Simulation summary

reaction Ta(CH3NCH2)(N(CH3)2)4* → Ta(N(CH3)2)4* + CH3NCH2* on Al-terminated Al3Ta(110); optB88-vdW//rev-vdW-DF2 (remark: this method puts whole depositions too far uphill); ΔrE for separately adsorbed species: -0.80 eV